scalar-relativistic r2SCAN gives an isolated system of one neutral rhenium atom and one neutral bismuth atom (lowest-lying state found, unrestricted orbitals) a number of spin-up minus spin-down electrons with the atoms 1.1 Å apart of 0.00, a number of spin-up minus spin-down electrons with the atoms 1.2 Å apart of 0.00, a number of spin-up minus spin-down electrons with the atoms 1.3 Å apart of 0.00, a number of spin-up minus spin-down electrons with the atoms 1.4 Å apart of 0.00, a number of spin-up minus spin-down electrons with the atoms 1.5 Å apart of 2 and a number of spin-up minus spin-down electrons with the atoms 1.6 Å apart of 2.
r²SCAN predicts that Pd impurity in NiSi [Pnma, No. 62] (Δμi ≤ 0 and vacancy E_f ≥ 0 as the only bounds on the rich limits, no limits from other compounds) (remark: not checked against measurements) has an equilibrium activation energy for diffusion by the interstitial mechanism, relative to its most stable site (Ni-rich limit) of 3.14 eV and an equilibrium activation energy for diffusion by the interstitial mechanism, relative to its most stable site (Si-rich limit) of 4.09 eV.
r2SCAN on r2SCAN+rVV10 geometries predicts that one Ne atom in Si46N32C26H28 model of a-SiCN:H at 21 at% H (remark: not checked against measurements; the glass is a bond-switching model; in some cells counted from a lower form of the glass) has an E_sol (most stable site, vs. free gas, < 0 if bound, median of 5 cells) of -0.05 eV.
transition-state theory on optB88-vdW//r2SCAN+rVV10 gives H2 adsorbed on a full inhibitor layer of acetic acid (bound by AcOH + OH* → C2H3O2* + H2O; 5.6 per nm²) on Cu2O(100) with bridging OH at an areal density of 5.6/nm², standing in for copper's native oxide (1.43 nm² slab cell, gas phase at 10 Pa) (remark: r2SCAN+rVV10 missed its lab check on layers' densities and losses; the reference surface relaxed to a lower form) a log10(equilibrium coverage) of the molecularly adsorbed species at 250 °C, as a fraction of sites and with reactions neglected of -8.0.
PBEsol ΔSCF on r2SCAN geometries predicts that F incorporated on the O sublattice next to a missing Si atom in α-quartz SiO2 (charge +1, atom: F with 1 Si at 1.58 Å, part of the defect) (remark: such values missed their lab check, which had only other elements; an unsure alignment) has a F 1s BE shift referenced to the fluorine-on-oxygen defect with charge +1 of -3.43 eV.
ωB97X-D3(BJ) gives the vapor-phase oxidative addition (OA) step MoCl4 + H2O → MoH(OH)Cl4 a net atomic charge of Mo in the product from Hirshfeld population analysis of 0.71 e.
RPBE + harmonic transition-state theory on rescaled rev-vdW-DF2 geometries and vibrations predicts that diffusion of H toward the bulk at the Al/Rh-terminated RhAl(110) surface (the most weakly bound atom of an adsorbed layer of 10.6 H atoms/nm² (8 per cell), with the others left on the surface, from its most stable site on the surface to that up to 2.15 Å deep, no tunneling) (remark: not checked against measurements; rough, as the saddle is mainly a motion of other atoms) has a log₁₀ rate constant (s⁻¹) at 200 °C of 0.8, a log₁₀ rate constant (s⁻¹) at 300 °C of 3.0 and a log₁₀ rate constant (s⁻¹) at 400 °C of 4.5.
ωB97M-V//ωB97X-D3(BJ) gives gas-phase Ir(CO)3⁺ production via e⁻ + Ir(CO)4 → Ir(CO)3⁺ + CO + 2e⁻ (remark: not checked against measurements; far from the other functionals) a thermodynamic threshold energy at 0 K of 8.86 eV.
HSE06 on r2SCAN geometries predicts that brittle cleavage parallel to the (100) crystallographic plane of PbTe [Fm-3m, No. 225] (separated between two adjacent mixed Pb–Te layers, originally 3.27 Å apart) (remark: not checked against measurements) has a relaxed cleavage energy (sum over both faces, 1×1 cell) of 0.374 J/m^2.
DD-PBE0 gives N on O's site in amorphous InGaZnO4 of low density (5.53 g/cm³) (at an O site originally bonded to Ga at 1.88 Å, Zn at 1.99 Å, Ga at 2.02 Å, In at 2.31 Å, Fermi level at the conduction band minimum, against ½N2 and ½O2) (remark: a learned potential made the glass; not checked against measurements, and a related check on crystals missed; a single hole may be bound too weakly; one site in one model) a charged-state formation energy (q = 0) of 4.90 eV.
r2SCAN+rVV10 predicts that the reaction O-H* + HfCl4 → O-HfCl3* + HCl at a full inhibitor layer of hexanethiol (bound by HexSH + OH* → C6H13S* + H2O; 4.2 per nm²), less one molecule per cell, on a-HfO2 (6.7 OH/nm²) (lateral cell area: 1.19 nm²) (remark: not checked against measurements; one patch of a glass that a learned potential made; the separated products may be too high) has a ΔE, separated reactants → separated products of -0.99 eV.
r2SCAN + transition-state theory with a kT/h prefactor predicts that V_O near the a-HfO2/a-Al2O3 interface (1.9 Å into the amorphous HfO2 from interface 1, total charge +2, reaction: H in the O vacancy + H on a nearby anion → the vacancy + H2) (remark: one path at one site in one model; the reactants have a lower arrangement; not checked against measurements) has a log10(k_forward [s⁻¹]), ZPE included, at 125 °C of 6.9 and a log10(k_forward [s⁻¹]), ZPE included, at 400 °C of 9.6.
rev-vdW-DF2 predicts that CH3C(C)CCH2 adsorbed at the Ru/Si-terminated (110) face of CsCl-type RuSi has a minimum adsorbate–surface C–Si distance of 1.84 Å, a minimum adsorbate–surface C–Ru distance of 2.11 Å and a largest C-C bond length inside the adsorbate of 1.51 Å.
r2SCAN-D4//ωB97X-D3(BJ) gives the gas-phase dissociation SiMe2(NiPr2) → SiMe2 + NiPr2 (remark: not checked against measurements) a dissociation energy at 0 K of 2.83 eV.
r2SCAN+rVV10 predicts that Sb (single atom) / free-standing pristine 1L 1T-HfSe2 (remark: this method missed its lab check; may not be converged) has a depth of the deepest binding site below the free-atom energy (positive if bound) of 0.36 eV, a transition-state energy for penetration relative to the free atom of 2.41 eV, an E_f at the lowest-energy site (μ_Sb = bulk Sb) of 2.43 eV and a formation energy of the pass-through transition state, referenced to bulk Sb of 5.20 eV.
GGA-PBEsol gives the Σ53 (6-41)[11-2] symmetric tilt grain boundary in CsCl-type RuAl (remark: not checked against measurements) a grain boundary formation energy of 1.758 J/m^2.
HSE06+D3(BJ) gives interstitially incorporated H close to where an amorphous HfO2 film meets a single layer of WSe2 (6.7 Å from interface 2 in a-HfO2, bonded to 1 O for q = +1 and to 2 Hf for q = -1) (remark: one site in one model; this method missed its lab check) a thermodynamic charge transition level ε(+1/-1) relative to the valence band maximum of monolayer WSe2 of 1.42 eV, a transition level below conduction band of monolayer WSe2 (+1/-1) of 0.33 eV, an E(+1/-1) − EV, with EV of amorphous HfO2 of 3.73 eV and an energy from the +1/-1 transition level up to the amorphous HfO2 CBM of 1.82 eV.
r2SCAN+rVV10 gives Si2H6 on TiN(111) with surface NH groups at full coverage in the next nitrogen lattice positions (intact molecule, surface coverage 1.08 nm^-2) (remark: not checked against measurements; an idealized termination) an adsorption energy, negative when adsorption is favourable of -0.31 eV.
r²SCAN predicts that V_O with 2 added F near the a-HfO2/a-InGa3Zn2O8 interface (in the amorphous HfO2, 2.0 Å away from interface 1) (remark: one site in one model; a metastable level in HSE06; the glass itself may hold the carrier; includes a wider rearrangement of the stack; the same calculation in HSE06 missed its lab check) has an E(+2/+1) − EV, with EV of amorphous InGa3Zn2O8 of 0.90 eV.
RPBE gives MoIr3 [P63/mmc] (remark: not checked against measurements) a Sharvin conductance per unit area through the (0001) plane of 0.759 ×10¹⁵ S/m², a Sharvin conductance per unit area through the (10-10) plane of 0.749 ×10¹⁵ S/m², a Sharvin conductance per unit area through the (11-20) plane of 0.745 ×10¹⁵ S/m², a Sharvin conductance per unit area through the (10-11) plane of 0.842 ×10¹⁵ S/m² and a ballistic conductance per area, mean over all planes of 0.802 ×10¹⁵ S/m².
r²SCAN predicts that a free-standing 1.24 nm diameter [110] nanowire of Ir [Fm-3m] (23 atoms per repeat, 300 K, current along the wire) (remark: not checked against measurements; magnetic here, unlike the bulk, perhaps spuriously; functionals differ widely on its moments; its moments gain little, and may vanish with more k-points; a lower magnetic state may have been missed) has a ballistic Landauer conductance at μ − EF = -0.2 eV of 25.8 G₀, a ballistic Landauer conductance at μ − EF = -0.1 eV of 26.2 G₀, a ballistic Landauer conductance at μ − EF = +0.1 eV of 27.0 G₀ and a ballistic Landauer conductance at μ − EF = +0.2 eV of 25.7 G₀.
B2GP-PLYP-D3(BJ)//ωB97X-D3(BJ) predicts that the gas-phase dissociative ionization e⁻ + nPr → C3H6 + H⁺ + 2 e⁻ (parent molecule: propyl radical) (remark: not checked against measurements) has a thermodynamic threshold energy at 0 K of 14.95 eV.
LDA predicts that anatase-type TiO2 with Si occupying 1 of the Ti sites in 8 formula units (fully optimized at 0 GPa, space group P-42m, anatase prototype axes, a ≤ b) (remark: not checked against measurements) has a lattice parameter a of 3.701 Å, a lattice parameter b of 3.701 Å, a unit cell parameter c of 9.406 Å and a V/Z of 32.20 Å³.
detailed balance with unit sticking on rev-vdW-DF2 gives the adsorbate cyclo[CH(SiCl3)CHCHCHCH] on a CoSi(100) slab with Co and Si both in the terminating layer (remark: this method missed its lab check on binding energies) a base-10 logarithm of the desorption rate constant in s⁻¹ at 200 °C of 2.4, a base-10 logarithm of the desorption rate constant in s⁻¹ at 300 °C of 5.2 and a base-10 logarithm of the desorption rate constant in s⁻¹ at 400 °C of 7.1.